With HSE06, we obtain for Mg on Ga's site next to a vacancy of As in zinc-blende GaAs (space group F-43m) (charge +1, spin 1/2, about C3v symmetry) (remark: this charge is never the stable one; not fully relaxed) a net spin magnetization summed over all As sites of 0.21 electrons, a net spin magnetization summed over all Ga sites of 0.65 electrons and a net spin magnetization summed over all Mg sites of 0.14 electrons.